[rev-vdW-DF2] Pt adsorbed on free-standing single-layer GaS (remark: an unsure charge correction; such values missed their lab check): transition level above valence band (-1/-2) = 2.82 eV, transition level below conduction band (-1/-2) = -0.39 eV, transition level relative to the vacuum level (-1/-2) = -3.63 eV
[HSE06] elemental silicon (Si), In-Pt pair (In_Si–Pt_Si), spin-polarized, total moment 1 μB at charge state 0 and 0 μB at charge state -1: transition level above valence band (0/-1) = 0.69 eV, transition level below conduction band (0/-1) = 0.45 eV